DFT results

DFT (LDA) run on TlCuHfS3 in Cmcm, No. 63, Br(S) defect (3-fold site), 1 out of 18 (remark: doubtful: it includes the strain energy of another functional's geometry) finished: substitution energy = 0.49 eV